transition-state theory on r²SCAN+rVV10 run on hydrogenated a-SiC containing 42 atom % H (Si40C44H60 supercell), reaction Si-CH3 + H2S → Si-SH + CH4 of one molecule with one Si-CH3 bond, one low-TS site: 1.87 Å Si–C bond, target Si with 1 H and 3 C nearest neighbours, departing C with 3 H and 1 Si nearest neighbours at angles of 107°, 112° and 114° to the bond (remark: not checked against measurements; the glass is a bond-switching model; no tunnelling or back reaction) finished: log10 of the prefactor in s⁻¹ (including the zero-point term, 25 °C) = 13.8, log10 of the rate constant in s⁻¹ (once the molecule is beside the bond, 400 °C) = -0.6, log10 of the rate per bond in s⁻¹ (in equilibrium with the gas at 1 bar, 400 °C) = -8.5, log10 of the prefactor in s⁻¹ (including the zero-point term, 400 °C) = 13.8, log10 of the rate constant in s⁻¹ (once the molecule is beside the bond, 900 °C) = 5.6, log10 of the rate per bond in s⁻¹ (in equilibrium with the gas at 1 bar, 900 °C) = -2.1